First-principles data

Crystal, Symmetry, Case, Functional, Remark, Result
tetragonal (P42/nmc) HfO2 with La on 6.25% of the cation sites and Nb on 6.25% of the cation sites, -, "stress-free, one quasi-random Hf28La2Nb2O64 cell", r²SCAN+rVV10, "not checked against measurements; the tetragonal cell is distorted, and is tetragonal only on average", shortest axis of the pseudocubic unit cell 5.091 Å; second-longest pseudocubic lattice parameter 5.108 Å; longest cell edge in the pseudocubic setting 5.196 Å
reaction Ru(tmm)(CO)3(g) + 6 Al(CH3)3(g) → RuAl6(s) + CH3CCH(g) + 1/2 C2H2(g) + 3 CO(g) + 1/2 H2(g) + 18 CH3(g), -, tmm: trimethylenemethane, CCSD(T) with measured sublimation enthalpies and rev-vdW-DF2's formation energy of the solid, -, reaction enthalpy ΔH at T = 298 K 31.96 eV
bare W(110), -, "tetrakis(dimethylamido)hafnium adsorbed on a full inhibitor layer of methanethiol (bound by MeSH → CH3S* + ½ H2; 8.1 per nm²), 1.48 nm² cell, gas at 10 Pa", transition-state theory on optB88-vdW//r²SCAN+rVV10, not checked against measurements; with estimated vibrations, "log10 of the equilibrium fractional coverage of the molecular (non-dissociated) precursor state at 250 °C, ignoring its reactions -7.0"
"GaN(10-10), with one F on each top Ga and one H on each top N", -, -, HSE06//r²SCAN+rVV10, "a thin slab's edges, which may be those of its other face", absolute VBM position (vacuum level = 0) -8.67 eV; vacuum-aligned conduction band minimum -4.81 eV
gaseous Ag(OtBu), -, -, PBE0-D3(BJ), -, Ag-O bond length (central atom to ligand) 2.029 Å; q_IAO of the central Ag 0.59 e; Bader partial charge on the Ag centre 0.55 e
Si-O bond breaking by F⁻(aq) in SiO₂ modeled as a Si(OH)F₂-OSiH₃ cluster, -, "1 further explicit water, etchant at 1 mol/L, associative path", ωB97M-V/SMD//B3LYP-D4, "this method missed its lab check; with so few waters the separated reactants lie too high, so the etchant seems too reactive", gas-phase electronic contribution to the activation free energy at 25 °C 58.0 kJ/mol; implicit solvation contribution to the free energy barrier at 25 °C 32.7 kJ/mol; ZPE correction to the activation free energy at 25 °C -7.1 kJ/mol; thermal enthalpy term ΔH‡_therm of the Gibbs energy of activation at 25 °C -0.1 kJ/mol; −TΔS contribution to ΔG‡ at 25 °C -2.7 kJ/mol
single Mg atom on free-standing graphene with a divacancy whose rim is decorated with one H on each of its 4 atoms, -, at the highest point of the minimum-energy path through the sheet, r²SCAN+rVV10, -, perpendicular distance from the mid-plane of the sheet 1.06 Å; Bader charge of Mg 1.50 e; Mg magnetic moment (Hirshfeld) 0.17 μ_B; total magnetization 0 μ_B; distance of closest approach between Mg and H atoms 1.83 Å; distance of closest approach between Mg and C atoms 2.11 Å
"In-Ga-Zn oxide (amorphous, 1:3:2 metal atomic ratio)", -, "O atom (bonded to 2 Ga and 1 Zn at 1.82 to 1.92 Å), pristine structure from quench run 5", r²SCAN with semicore states, such values missed their lab check; a learned potential made the glass, oxygen-17 quadrupolar coupling C_Q 4.68 MHz
the gas-phase dissociation TiCl4(OMe2)⁺ → TiCl4⁺ + Me2O, -, -, ωB97M-V//ωB97X-D3(BJ), not checked against measurements, fragmentation energy at 0 K 2.03 eV
elementary step CH₃O* + * → CH₃* + O* on Mo(110), -, -, r²SCAN+rVV10//rev-vdW-DF2, not checked against measurements, ΔEr (each adsorbed species calculated separately) -1.65 eV
superlattice built from repeated rutile TiO₂/GeO₂ (001) bilayers, -, "3 and 3 cation planes in turn, stress-free, space group Amm2", HSE06 on r²SCAN+rVV10 geometries, not checked against measurements, calculated electronic band gap 3.56 eV
the gas-phase reaction Ga(NEtMe)3 → Ga(NEtMe)2 + NEtMe, -, -, a collision-limit estimate on r²SCAN-D4//PBE0-D3(BJ), not checked against measurements, upper bound on log10(k∞/s⁻¹) at 200 °C -9.1; upper bound on log10(k∞/s⁻¹) at 300 °C -4.0; upper bound on log10(k∞/s⁻¹) at 400 °C -0.3
the aqueous equilibrium [CoF3(H2O)3] + F⁻ ⇌ [CoF4(H2O)2]⁻ + H2O, -, -, r²SCAN-D4/SMD//B3LYP-D4 with 12 explicit outer waters, the same calculation in ωB97M-V/SMD missed its lab check; the method's mean absolute error on like measurements is 1.9 log units, log10 of the association constant at 25 °C -2.5
"In-Ga-Zn oxide (amorphous, 1:1:4 metal atomic ratio)", -, "Zn atom (bonded to 4 O; 3.23 Å from the defect) at interstitial H (charge +1; as a hydroxyl; nearest metals Ga at 2.5 Å, Zn at 2.5 Å, Zn at 2.6 Å, Zn at 2.7 Å and In at 2.8 Å)", LAK on r²SCAN geometries, such values missed their lab check; a learned potential made the glass, ⁶⁷Zn quadrupole coupling C_Q (eQV_zz/h) -21.1 MHz
atomic Al adsorbed on Ru(10-11), -, -, optB88-vdW//rev-vdW-DF2, the same calculation in rev-vdW-DF2 missed its lab check, ΔEf (reference: Al(s)) -1.52 eV
Al₂Sc, Fd3̄m, Al_Sc defect, r²SCAN + dilute-defect thermodynamics, not checked against measurements, "effective energy of formation of the defect at low temperature, stoichiometric crystal 1.59 eV"
a shorted capacitor of wurtzite AlN (0001) between Mo(110) electrodes, -, "6 cation planes thick, bcc Mo strained to fit the film, abrupt single-domain model", TASK on r²SCAN+rVV10 geometries, the same calculation in HSE06 missed its lab check; the film is so thin that its interfaces distort its middle, Φn (P pointing away from the interface) 3.03 eV; electron Schottky barrier height with polarization pointing toward the interface 3.70 eV; Schottky barrier for holes ΦBp (P away from the contact) 3.01 eV; hole Schottky barrier height with polarization pointing toward the interface 2.33 eV
gas-phase dissociative ionization e⁻ + SnMe3(CH2tBu) → SnMe2(CH2tBu) + CH3⁺ + 2 e⁻, -, -, r²SCAN-D4//ωB97X-D3(BJ), not checked against measurements, thermochemical threshold at 0 K 12.81 eV
Zr4Al3, P6/mmm, Zr on Al's site paired with one Al vacancy, RPBE, the same calculation in r2SCAN missed its lab check on diffusion in compounds, "in-plane migration energy Em (⊥ c) 1.88 eV; Q⊥c (formation plus migration), stoichiometric crystal at 300 °C 4.43 eV; diffusion barrier within the basal plane with the lowest metastable state along the pathway as the energy zero 1.16 eV"
isolated system of one neutral lutetium atom and one neutral tungsten atom, -, "lowest-energy state found, zero impact parameter, as a function of c.m. collision energy", scalar-relativistic PBE0, "not checked against measurements; lacks spin-orbit coupling, which matters here", distance of closest approach r0 at E = 1 eV 1.920 Å; distance of closest approach r0 at E = 3 eV 1.816 Å; distance of closest approach r0 at E = 10 eV 1.637 Å; distance of closest approach r0 at E = 30 eV 1.432 Å; distance of closest approach r0 at E = 100 eV 1.188 Å
H₃PO₄-aided aqueous reaction of water with the SiO₂ model cluster Si(OH)₂F-OSi(OH)₃ that breaks the Si–O bond, -, "associative attack at 1 molar etchant, with 3 more water molecules included explicitly", LC-ωPBE-D3(BJ)/SMD//B3LYP-D4, this method missed its lab check; the change with temperature is unreliable, "log10 k (Eyring, per bond, k in s⁻¹, 80 °C, 1 M etchant) 3.4; log10 k (Eyring, per bond, k in s⁻¹, 160 °C, 1 M etchant) 2.8"
"amorphous SiO2 of ordinary density, built by bond switching", -, "reaction Si-O + NH3 → Si-NH2 + H-O of one molecule with one Si-O bond, at one 1.61 Å bond picked as typical, with the attacked Si bonded to 4 O, and the leaving O to 2 Si at an angle of 132° to the bond, before the molecule comes", r²SCAN+rVV10, the glass is a bond-switching model, net Bader charge of the silicon atom under attack 3.27 e; leaving O Bader charge -1.64 e
NO adsorbed on IrSi(011) with Si termination (axes b < a < c), -, 1.57 nm² surface supercell, RPBE//rev-vdW-DF2, not checked against measurements; lies above a mixture of thinner and denser layers in rev-vdW-DF2, "E_ads per adsorbate at 5.1 nm⁻² (average, negative = bound) -0.89 eV"
sphalerite-structure Al₀.₈₃Sc₀.₁₇N:Gd (8.33 at.% of cations), -, "relaxed lattice parameters and positions (zero stress), one Al₃₆Sc₈Gd₄N₄₈ SQS, no configurational averaging", DFT (PBEsol), not checked against measurements, a 4.528 Å